a single Pt adatom on Ir(111) under 1.5% of biaxial compression
functional: transition-state theory on r2SCAN+rVV10
remark: not checked against measurements
jump rate per path along the easiest diffusion direction at 25 °C: 2.2e+07 s⁻¹
jump rate per path along the easiest diffusion direction at 100 °C: 2.1e+08 s⁻¹
jump rate per path along the easiest diffusion direction at 250 °C: 2.8e+09 s⁻¹
jump rate per path along the easiest diffusion direction at 400 °C: 1.2e+10 s⁻¹

single Ni adatom on monolayer MoS2 under 3% of biaxial tension
functional: transition-state theory on HSE06//r2SCAN+rVV10 with r2SCAN+rVV10's prefactor
remark: the same calculation in r2SCAN+rVV10 missed its lab check on barriers
jump rate per path along the easiest diffusion direction at 25 °C: 8.3 s⁻¹
jump rate per path along the easiest diffusion direction at 100 °C: 1900 s⁻¹
jump rate per path along the easiest diffusion direction at 250 °C: 940000 s⁻¹
jump rate per path along the easiest diffusion direction at 400 °C: 2.9e+07 s⁻¹

single Ge adatom on the uncovered wurtzite ZnO(10-10) surface
functional: transition-state theory on rev-vdW-DF2 with r2SCAN+rVV10's prefactor
remark: the same calculation in r2SCAN+rVV10 missed its lab check on barriers; the adatom is metastable, as it's lower once it enters or rearranges the surface; the prefactor is assumed, and may be tenfold off
jump rate per path along the easiest diffusion direction at 25 °C: 3.8e+09 s⁻¹
jump rate per path along the easiest diffusion direction at 100 °C: 1.3e+10 s⁻¹
jump rate per path along the easiest diffusion direction at 250 °C: 5.5e+10 s⁻¹

a single Co adatom on Cu(111) with Mo in a quarter of its top layer
functional: transition-state theory on RPBE with PBEsol's prefactor
remark: not checked against measurements; functionals disagree on its spin; the added element's arrangement is assumed
jump rate per path along the easiest diffusion direction at 25 °C: 22000 s⁻¹
jump rate per path along the easiest diffusion direction at 100 °C: 940000 s⁻¹
jump rate per path along the easiest diffusion direction at 250 °C: 6.6e+07 s⁻¹
jump rate per path along the easiest diffusion direction at 400 °C: 7e+08 s⁻¹

one Ti atom adsorbed on the Rh(111) slab with an applied equibiaxial tensile strain of 3%
functional: transition-state theory on PBEsol
remark: not checked against measurements
jump rate per path along the easiest diffusion direction at 25 °C: 1.6e+07 s⁻¹
jump rate per path along the easiest diffusion direction at 100 °C: 1.8e+08 s⁻¹
jump rate per path along the easiest diffusion direction at 250 °C: 2.9e+09 s⁻¹
jump rate per path along the easiest diffusion direction at 400 °C: 1.4e+10 s⁻¹

a single Ga adatom on Mo(110)
functional: transition-state theory on r2SCAN+rVV10
remark: this method missed its lab check on barriers
jump rate per path along the easiest diffusion direction at 25 °C: 28000 s⁻¹
jump rate per path along the easiest diffusion direction at 100 °C: 1.1e+06 s⁻¹
jump rate per path along the easiest diffusion direction at 250 °C: 7.6e+07 s⁻¹
jump rate per path along the easiest diffusion direction at 400 °C: 7.8e+08 s⁻¹

isolated Pd adatom on clean β-Mo2N(001)
functional: transition-state theory on r2SCAN+rVV10 with rev-vdW-DF2's prefactor
remark: this method missed its lab check on barriers; the slab's magnetism may be an artefact
jump rate per path along the easiest diffusion direction at 25 °C: 2e-10 s⁻¹
jump rate per path along the easiest diffusion direction at 100 °C: 5.7e-06 s⁻¹
jump rate per path along the easiest diffusion direction at 250 °C: 0.68 s⁻¹
jump rate per path along the easiest diffusion direction at 400 °C: 450 s⁻¹

a single Sn adatom on Pd(100)
functional: transition-state theory on RPBE with PBEsol's prefactor
remark: the same calculation in r2SCAN+rVV10 missed its lab check on barriers; the slab's magnetism may be an artefact
jump rate per path along the easiest diffusion direction at 25 °C: 0.12 s⁻¹
jump rate per path along the easiest diffusion direction at 100 °C: 58 s⁻¹
jump rate per path along the easiest diffusion direction at 250 °C: 69000 s⁻¹
jump rate per path along the easiest diffusion direction at 400 °C: 3.5e+06 s⁻¹

one Ir atom adsorbed on the Al(111) slab with an applied equibiaxial tensile strain of 1.5%
functional: transition-state theory on PBEsol
remark: not checked against measurements; the adatom is metastable, as it's lower once it enters or rearranges the surface; it's partly embedded in the top layer; the prefactor is assumed, and may be tenfold off
jump rate per path along the easiest diffusion direction at 25 °C: 50000 s⁻¹
jump rate per path along the easiest diffusion direction at 100 °C: 2.6e+06 s⁻¹
jump rate per path along the easiest diffusion direction at 250 °C: 2.6e+08 s⁻¹
jump rate per path along the easiest diffusion direction at 400 °C: 3.6e+09 s⁻¹

a single P adatom on bare monoclinic HfO2(-111)
functional: transition-state theory on PBEsol with r2SCAN+rVV10's prefactor
remark: the same calculation in r2SCAN+rVV10 missed its lab check on barriers
jump rate per path along the easiest diffusion direction at 25 °C: 1.3e-07 s⁻¹
jump rate per path along the easiest diffusion direction at 100 °C: 0.0011 s⁻¹
jump rate per path along the easiest diffusion direction at 250 °C: 32 s⁻¹
jump rate per path along the easiest diffusion direction at 400 °C: 10000 s⁻¹

single Ru adatom on monolayer h-BN under 3% of biaxial tension
functional: transition-state theory on r2SCAN+rVV10
remark: this method missed its lab check on barriers
jump rate per path along the easiest diffusion direction at 25 °C: 240000 s⁻¹
jump rate per path along the easiest diffusion direction at 100 °C: 6.4e+06 s⁻¹
jump rate per path along the easiest diffusion direction at 250 °C: 2.7e+08 s⁻¹
jump rate per path along the easiest diffusion direction at 400 °C: 2.2e+09 s⁻¹

single Ge adatom on uncoated InP(110)
functional: transition-state theory on r2SCAN+rVV10
remark: this method missed its lab check on barriers
jump rate per path along the easiest diffusion direction at 25 °C: 2.4e+06 s⁻¹
jump rate per path along the easiest diffusion direction at 100 °C: 4e+07 s⁻¹
jump rate per path along the easiest diffusion direction at 250 °C: 1e+09 s⁻¹
jump rate per path along the easiest diffusion direction at 400 °C: 5.9e+09 s⁻¹

individual magnesium atom adsorbed on TiN(111) with a full oxygen adlayer continuing the nitrogen sublattice
functional: transition-state theory on RPBE with r2SCAN+rVV10's prefactor
remark: the same calculation in r2SCAN+rVV10 missed its lab check on barriers; an idealized termination
jump rate per path along the easiest diffusion direction at 25 °C: 1700 s⁻¹
jump rate per path along the easiest diffusion direction at 100 °C: 160000 s⁻¹
jump rate per path along the easiest diffusion direction at 250 °C: 3e+07 s⁻¹
jump rate per path along the easiest diffusion direction at 400 °C: 5.5e+08 s⁻¹

isolated Na adatom on the fully condensed, siloxane-capped α-quartz SiO2(0001) surface
functional: transition-state theory on PBEsol
remark: the same calculation in r2SCAN+rVV10 missed its lab check on barriers; the search for paths was incomplete; a saddle lies slightly off the traced path; the prefactor is assumed, and may be tenfold off; only a scale, as the barrier is under 3 kT
jump rate per path along the easiest diffusion direction at 400 °C: 9.9e+11 s⁻¹

a single In adatom on Si(100)-(2×1), with one OH and one H on each dimer, and every OH on the same side of the row
functional: transition-state theory on HSE06//r2SCAN+rVV10 with r2SCAN+rVV10's prefactor
remark: the same calculation in r2SCAN+rVV10 missed its lab check on barriers; may depend on the cell and k-mesh
jump rate per path along the easiest diffusion direction at 25 °C: 2100 s⁻¹
jump rate per path along the easiest diffusion direction at 100 °C: 130000 s⁻¹
jump rate per path along the easiest diffusion direction at 250 °C: 1.3e+07 s⁻¹
jump rate per path along the easiest diffusion direction at 400 °C: 1.8e+08 s⁻¹

isolated Co_ad on Ru(0001) with a 1/4 ML O adlayer
functional: transition-state theory on RPBE with r2SCAN+rVV10's prefactor
remark: not checked against measurements; functionals disagree on its spin; the added element's arrangement is assumed
jump rate per path along the easiest diffusion direction at 25 °C: 2.3e+07 s⁻¹
jump rate per path along the easiest diffusion direction at 100 °C: 2.3e+08 s⁻¹
jump rate per path along the easiest diffusion direction at 250 °C: 3.1e+09 s⁻¹
jump rate per path along the easiest diffusion direction at 400 °C: 1.3e+10 s⁻¹

lone Hf ad-atom on Mg(0001)
functional: transition-state theory on PBEsol with r2SCAN+rVV10's prefactor
remark: the same calculation in r2SCAN+rVV10 missed its lab check on barriers; a lower site may have been missed; the adatom is partly embedded, or the surface buckles under it
jump rate per path along the easiest diffusion direction at 25 °C: 8.4e+09 s⁻¹
jump rate per path along the easiest diffusion direction at 100 °C: 2.2e+10 s⁻¹

lone Fe adatom on the H-terminated diamond(111) surface, one H per top-layer C atom
functional: transition-state theory on PBEsol
remark: the same calculation in r2SCAN+rVV10 missed its lab check on barriers; the prefactor is assumed, and may be tenfold off; only a scale, as the barrier is under 3 kT
jump rate per path along the easiest diffusion direction at 25 °C: 3.9e+12 s⁻¹
jump rate per path along the easiest diffusion direction at 100 °C: 5.4e+12 s⁻¹
jump rate per path along the easiest diffusion direction at 250 °C: 8.4e+12 s⁻¹
jump rate per path along the easiest diffusion direction at 400 °C: 1.1e+13 s⁻¹

a single Co adatom on Zr(0001)
functional: transition-state theory on RPBE with PBEsol's prefactor
remark: the same calculation in r2SCAN+rVV10 missed its lab check on barriers; the adatom is metastable, as it's lower once it enters or rearranges the surface; the program warned about an electronic state; functionals disagree on its spin; the slab's magnetism may be an artefact
jump rate per path along the easiest diffusion direction at 25 °C: 2e+07 s⁻¹
jump rate per path along the easiest diffusion direction at 100 °C: 2.3e+08 s⁻¹
jump rate per path along the easiest diffusion direction at 250 °C: 3.6e+09 s⁻¹
jump rate per path along the easiest diffusion direction at 400 °C: 1.7e+10 s⁻¹

one vanadium atom adsorbed on a 1T-phase SnS2 monolayer
functional: transition-state theory on r2SCAN+rVV10
remark: this method missed its lab check on barriers; may depend on the cell and k-mesh; assumes that the spin changes freely along the path; the prefactor is assumed, and may be tenfold off
jump rate per path along the easiest diffusion direction at 25 °C: 2.4e-11 s⁻¹
jump rate per path along the easiest diffusion direction at 100 °C: 1.5e-06 s⁻¹
jump rate per path along the easiest diffusion direction at 250 °C: 0.50 s⁻¹
jump rate per path along the easiest diffusion direction at 400 °C: 600 s⁻¹

isolated Rh adatom on single-layer WS2
functional: transition-state theory on PBEsol with r2SCAN+rVV10's prefactor
remark: the same calculation in r2SCAN+rVV10 missed its lab check on barriers
jump rate per path along the easiest diffusion direction at 25 °C: 0.0016 s⁻¹
jump rate per path along the easiest diffusion direction at 100 °C: 2.1 s⁻¹
jump rate per path along the easiest diffusion direction at 250 °C: 8000 s⁻¹
jump rate per path along the easiest diffusion direction at 400 °C: 760000 s⁻¹

a single Ir adatom on Ag(111) under 3% of biaxial compression
functional: transition-state theory on PBEsol with r2SCAN+rVV10's prefactor
remark: not checked against measurements; functionals disagree on its spin
jump rate per path along the easiest diffusion direction at 25 °C: 3.6e+10 s⁻¹

isolated Co adatom on Ta(110) with 25% Pt in the top layer
functional: transition-state theory on r2SCAN+rVV10
remark: not checked against measurements; a lower route may have been missed; the added element's arrangement is assumed
jump rate per path along the easiest diffusion direction at 25 °C: 0.044 s⁻¹
jump rate per path along the easiest diffusion direction at 100 °C: 30 s⁻¹
jump rate per path along the easiest diffusion direction at 250 °C: 51000 s⁻¹
jump rate per path along the easiest diffusion direction at 400 °C: 3.1e+06 s⁻¹

lone B ad-atom on Fe(100)
functional: transition-state theory on r2SCAN+rVV10 with RPBE's prefactor
remark: this method missed its lab check on barriers
jump rate per path along the easiest diffusion direction at 25 °C: 1.9e-12 s⁻¹
jump rate per path along the easiest diffusion direction at 100 °C: 1.9e-07 s⁻¹
jump rate per path along the easiest diffusion direction at 250 °C: 0.10 s⁻¹
jump rate per path along the easiest diffusion direction at 400 °C: 150 s⁻¹